Computed values

Within LDA, Al1 Ta5 (#65) (remark: doubtful: it includes the strain energy of another functional's geometry) is found to have an E_f of -0.04 eV/atom.